Computed values

| Formula | Case | Theory | Remark | Result |
|---|---|---|---|---|
| reaction Ru(EtCp)(dmpd)* → Ru(dmpd)* + (EtCp)* on Ru(0001) precovered with 0.6 dmpd per nm² | 1.59 nm² cell, dmpd: 2,4-dimethylpentadienyl | r2SCAN+rVV10//rev-vdW-DF2 | the same calculation in rev-vdW-DF2 missed its lab check on clean surfaces' barriers; DFT didn't follow the whole path; the saddle is mainly another motion than the bond's breaking | Ea from the adsorbed reactant 1.32 eV |
| reaction AlH2(CH3CH(CH3)O)* → AlH(CH3CH(CH3)O)* + H* on Al-terminated γ-TiAl(110) | - | RPBE//rev-vdW-DF2 | the saddle has no imaginary mode on a rigid slab | Ea from the adsorbed reactant 0.15 eV; TS energy vs. gas-phase reactant -1.47 eV |
| loss of one Cl atom from adsorbed MoCl4 to the Mo(110) surface, leaving MoCl3* and Cl*, at a CH3 precoverage of 7.1 per nm² | slab cell with a surface area of 1.12 nm² | RPBE//rev-vdW-DF2 | the reactant is unbound in this method, so this means little | Ea from the adsorbed reactant 0.69 eV |
| reaction cyclo[CH(SiCl)CHCHCHCH]* → (Cp)* + SiCl* on Si/Ti-terminated C54-TiSi2(131) (axes a < b < c) | - | RPBE//rev-vdW-DF2 | an earlier saddle may be higher; the top lies below the separated reactants or products | Ea from the adsorbed reactant -0.05 eV |
| splitting of RuH(PF3)3* into RuH(PF3)2* and PF3* on the RuAl(100) surface with aluminum as the outermost layer | - | optB88-vdW//rev-vdW-DF2 | the same calculation in rev-vdW-DF2 missed its lab check; only an estimate, as no saddle converged | Ea from the adsorbed reactant 0.61 eV |
| the reaction CH3CH2C* → CH3CHC* + H* on Ru/Si-terminated CsCl-type RuSi(110) | - | rev-vdW-DF2 | this method missed its lab check | Ea from the adsorbed reactant 0.37 eV |
| the reaction SiBr2Cl* → SiBr2* + Cl* on Si-terminated hexagonal MoSi2(10-11) | - | rev-vdW-DF2 | this method missed its lab check; the surface itself rearranges | Ea from the adsorbed reactant 0.32 eV |
| the reaction CHC(C)O* → CCO* + CH* on Rh(211) precovered with 16.9 O per nm² | 1.07 nm² cell | r2SCAN+rVV10//rev-vdW-DF2 | the same calculation in rev-vdW-DF2 missed its lab check on clean surfaces' barriers; the surface itself rearranges; the layer rearranges into a higher form than its reference, and a lower one may exist; an adsorbed state may be short-lived; the layer has a lower arrangement that the search missed; the energy of spin polarization is rev-vdW-DF2's; may include a further rebuilding of the surface; the layer is metastable; the slab's lower magnetic state isn't used | Ea from the adsorbed reactant 0.87 eV |
| cleavage of hydrogen from surface-bound SiH3N(CH3)2, with SiH2N(CH3)2 and H both staying adsorbed, on NbSi2(10-12) terminated by silicon | - | r2SCAN+rVV10//rev-vdW-DF2 | the same calculation in rev-vdW-DF2 missed its lab check; it probably has a faster way to split | Ea from the adsorbed reactant 0.06 eV; TS energy vs. gas-phase reactant -1.78 eV |
| reaction Ir(EtCp)(cod)* → Ir(cod)* + (EtCp)* on Ir(111) precovered with 0.6 (EtCp) per nm² | 1.61 nm² cell, cod: 1,5-cyclooctadiene | RPBE//rev-vdW-DF2 | a lower path, on which other bonds change too, may exist; the saddle is mainly another motion than the bond's breaking; the reactant is unbound in this method, so this means little | Ea from the adsorbed reactant 1.36 eV |
| the reaction CH3CH(C)CH3* → CH3C(C)CH3* + H* on Al/Ni-terminated NiAl(110) | - | r2SCAN+rVV10//rev-vdW-DF2 | the same calculation in rev-vdW-DF2 missed its lab check | Ea from the adsorbed reactant 0.70 eV |
| CH3CCH2_ads → CH2CCH2_ads + H_ads on aluminum-terminated theta-phase CuAl2(001) | - | RPBE//rev-vdW-DF2 | - | Ea from the adsorbed reactant 1.57 eV |